First-principles data

Formula & Symmetry & Case & Theory & Result \\
\hline
Ba2Zn2O2TeSe & P3m1 & (10-10) surface, ending in half a plane of Zn2O2 over BaTe and, on the other side, ending in half a plane of Zn2O2 over BaSe & r2SCAN meta-GGA & mean surface excess energy per unit area 0.40 J/m2; mean surface stress (f$_{xx}$ + f$_{yy}$)/2 (tension positive) 0.1 N/m \\
Sr4CoO6 & R-3c & (01-12) surface, ending in half a plane of Sr over O & r2SCAN+U & mean surface excess energy per unit area 1.18 J/m2; unoccupied surface-state depth (E$_{c}$ − E$_{ss}$) 0.60 eV; mean surface stress (f$_{xx}$ + f$_{yy}$)/2 (tension positive) 1.5 N/m \\
Sr$_{2}$Pd & Pnma & (101) face, Sr-terminated, with Pd beneath and, on the other side, Sr-terminated, with SrPd beneath & r2SCAN meta-GGA & mean surface excess energy per unit area 0.40 J/m2; mean surface stress (f$_{xx}$ + f$_{yy}$)/2 (tension positive) 1.0 N/m \\
YPd2Al & P63/mmc & (10-11) surface, ending in Al over Y and, on the other side, ending in Y over Pd & r2SCAN meta-GGA & mean surface excess energy per unit area 1.56 J/m2; mean surface stress (f$_{xx}$ + f$_{yy}$)/2 (tension positive) 0.9 N/m \\
Fe$_{3}$O$_{2}$(BO$_{3}$) & P2/m & (001) face, O-terminated, with 2 Fe beneath and, on the other side, terminated by 2 O, with Fe beneath & r2SCAN+U & mean surface excess energy per unit area 1.04 J/m2; mean surface stress (f$_{xx}$ + f$_{yy}$)/2 (tension positive) 4.5 N/m \\
Ba$_{2}$TiNbO$_{6}$ & Fm-3m & (100) face, Ba$_{2}$O$_{2}$-terminated, with TiNbO$_{4}$ beneath and, on the other side, TiNbO$_{4}$-terminated, with Ba$_{2}$O$_{2}$ beneath & r2SCAN meta-GGA & mean surface excess energy per unit area 1.21 J/m2; mean surface stress (f$_{xx}$ + f$_{yy}$)/2 (tension positive) 2.4 N/m \\
CrAl$_{2}$ & Pnma & (001) face, terminated by half a plane of Cr, with Al beneath & r2SCAN meta-GGA & mean surface excess energy per unit area 1.69 J/m2; mean surface stress (f$_{xx}$ + f$_{yy}$)/2 (tension positive) 0.8 N/m \\
BaPdAuIn2 & P4/nmm & (001) surface, ending in Ba over In and, on the other side, ending in Au over 2 In & r2SCAN meta-GGA & mean surface excess energy per unit area 0.84 J/m2; mean surface stress (f$_{xx}$ + f$_{yy}$)/2 (tension positive) -0.4 N/m \\
orthorhombic Ir4ZnB3(011) surface & Pmmm & outermost layer Zn, subsurface Ir, B, Ir and B and, on the other side, outermost layer Ir, subsurface B, Ir and B & r2SCAN meta-GGA & mean surface excess energy per unit area 2.50 J/m2; mean surface stress (f$_{xx}$ + f$_{yy}$)/2 (tension positive) 1.6 N/m \\
Ge$_{5}$Se$_{6}$ & C2/m & (131) face, terminated by Ge$_{3}$Se$_{3}$ (out of Ge$_{5}$Se$_{6}$), with Ge$_{5}$Se$_{6}$ beneath and, on the other side, terminated by Ge$_{2}$Se$_{3}$ (out of Ge$_{5}$Se$_{6}$), with Ge$_{5}$Se$_{6}$ beneath & r2SCAN meta-GGA & mean surface excess energy per unit area 0.099 J/m2; mean surface stress (f$_{xx}$ + f$_{yy}$)/2 (tension positive) -0.5 N/m \\
Li$_{2}$PtIn & F-43m & (111) face, Li-terminated, with In beneath and, on the other side, Li-terminated, with Pt beneath & r2SCAN meta-GGA & mean surface excess energy per unit area 0.80 J/m2; mean surface stress (f$_{xx}$ + f$_{yy}$)/2 (tension positive) -0.3 N/m \\
Ti$_{2}$P & P-62m & (11-20) face, terminated by 2 Ti, with Ti beneath and, on the other side, Ti-terminated, with 3 P beneath & r2SCAN meta-GGA & mean surface excess energy per unit area 2.16 J/m2; mean surface stress (f$_{xx}$ + f$_{yy}$)/2 (tension positive) 1.9 N/m \\
spinel-type Fe$_{2}$AlO$_{4}$ & - & (111) face, Fe-terminated, with Al beneath and, on the other side, Al-terminated, with 4 O beneath & r2SCAN meta-GGA & mean surface excess energy per unit area 1.90 J/m2; mean surface stress (f$_{xx}$ + f$_{yy}$)/2 (tension positive) -3.6 N/m \\
hexagonal TmNi2Al3(0001) surface & P6/mmm & outermost layer Tm2Al6, subsurface TmNi6Al3 and, on the other side, outermost layer TmNi6Al3, subsurface Tm2Al6 & r2SCAN meta-GGA & mean surface excess energy per unit area 1.83 J/m2; mean surface stress (f$_{xx}$ + f$_{yy}$)/2 (tension positive) 2.1 N/m \\
infinite-layer CaCuO$_{2}$ & - & (100) face, CaO-terminated, with CuO beneath and, on the other side, CuO-terminated, with CaO beneath & r2SCAN meta-GGA & mean surface excess energy per unit area 1.33 J/m2; mean surface stress (f$_{xx}$ + f$_{yy}$)/2 (tension positive) 2.8 N/m \\
Heusler ThAu$_{2}$In & - & (111) face, In-terminated, with Au beneath and, on the other side, Au-terminated, with Th beneath & r2SCAN meta-GGA & mean surface excess energy per unit area 1.04 J/m2; mean surface stress (f$_{xx}$ + f$_{yy}$)/2 (tension positive) 1.8 N/m \\